Calculated properties

| Compound | Symmetry | System | Theory | Remark | Result | measured |
|---|---|---|---|---|---|---|
| X1-La2SiO5 | - | - | r²SCAN | - | density ρ 5.47 g/cc; energy relative to competing phases -35 meV/atom; crystal binding energy relative to isolated atoms 6.93 eV/atom | - |
| Cu1 O3 Sc1 Zn1 (11-20) surface | R3m, #160 | - | r²SCAN | - | γ_surf 1.19 J/m2 | - |
| Hg3 N4 Ti6 | R-3m, #166 | - | PBEsol | - | E_form -1.31 eV/atom | - |
| Ba1 O4 Ru1 | I4_1/a, #88 | - | r²SCAN | - | magnetic moment 0.00 μB per atom | - |
| MgAl2O4 | Cm | - | r²SCAN | - | bulk elastic modulus 200 GPa | MgAl2O4 (spinel, Fd-3m): bulk modulus = 197.9 GPa (298 K, adiabatic, from single-crystal constants) |
| As7 Cl1 Ga32 P24 (221) surface | P-43m, #215 | - | r²SCAN | - | γ_surf 0.94 J/m2 | - |
| Ag4CuCd7In4Se15At | P1 | - | HSEsol | - | calculated VBM–CBM gap 0.88 eV | - |
| LiC32O4N2H33 | P1, #1 | - | r2SCAN+D4 | - | E_form -0.14 eV/atom | - |
| Ba7 Ca8 Li1 O32 | P1, #1 | - | PBE0 | - | energy relative to competing phases 65 meV/atom | - |
| As2 Ba2 Se1 Th1 | P-3m1, #164 | - | r2SCAN+rVV10 | - | atomic volume 32.9 Å³/atom | - |
| Cs2La4Y2Ge5Se7 | P1 | - | r²SCAN | - | atomic volume 31.9 Å³/atom | - |
| B2 Ga5 Gd1 Ge6 H8 Na8 O24 | P-4, #81 | - | PBE0 | the magnetic order is undecided | maximum magnetic moment on an individual atom 6.81 Bohr magnetons; magnetic polarization J 0.10 T | - |
| LiBiO3 | C2/m | (001) surface, slab: large | r²SCAN | - | OH adsorption energy (r2SCAN) 2.81 eV | - |
| Al2 Mg1 N4 Si1 | Pmn2_1, #31 | sodium at an interstitial site (Na_i) | the study of a defect (r2SCAN, against HSE06's band edges) | - | E_form (mid-gap Fermi level, growth conditions favoring the defect) 3.88 eV; sodium interstitial defect formation energy relative to the pure element, with the Fermi level at midgap 3.88 eV | - |
| ordered In0.25Ga0.75Te | Pm, #6 | - | HSE06 | - | calculated minimum direct band gap 1.65 eV; calculated SOC-corrected band gap 1.55 eV | - |
| ordered MgTe0.5Se0.5 | I-42d, #122 | antimony incorporated on the tellurium sublattice (Sb_Te) | the study of a defect (r2SCAN+rVV10, along one configuration coordinate) | - | acceptor-related photoluminescence bandwidth (room temperature) 0.38 eV; defect electron-phonon coupling strength (Huang-Rhys S) 17.2 | - |
| Cd3 Cs2 S5 | C2, #5 | - | r2SCANh | - | magnetic moment 0.00 μB per atom | - |
| CsCl-type ScRh | - | elements: metals | r²SCAN | - | lowest E_f (antisite pair) 4.06 eV | - |
| Ba1 Hf1 Se3 | Cmcm, #63 | - | r2SCAN+rVV10 | - | density ρ 6.80 g/cc; energy relative to competing phases 36 meV/atom; crystal binding energy relative to isolated atoms 5.31 eV/atom | - |
| Ba4 Pd1 Se3 | P-6m2, #187 | - | r2SCAN+rVV10 | - | E_form -1.88 eV/atom | - |
| InAl2P3 | Cc | - | r²SCAN | - | magnetic moment 0.00 μB per atom | - |
| O3 Rb2 Sn1 | Cmcm, #63 | - | r²SCAN | - | magnetic moment 0.00 μB per atom | - |
| Be2 Po1 Te1 | Pna2_1, #33 | hydrogen at an interstitial site (H_i) | the study of a defect (r2SCAN, against HSE06's band edges) | - | E_form (mid-gap Fermi level, growth conditions favoring the defect) 1.17 eV | - |
| Ge1 La4 Te4 | Cmce, #64 | - | r2SCAN+D4 | - | shear modulus G 27 GPa; Young's modulus (Y) 70 GPa | - |